r2SCAN gives a neutral As interstitial in In3Al2P2As3 (space group Imm2) (30-atom cell) (remark: doubtful) a net magnetic moment of the simulation cell (spin only) of 0.500 μ_B and a largest local magnetic moment (spin contribution) of 0.090 μ_B.

r²SCAN+SOC predicts that rhombohedral Ag6Pt7 (space group #166) has an electronic density of states near the Fermi level (within about 0.4 eV) of 0.509 states/eV per atom.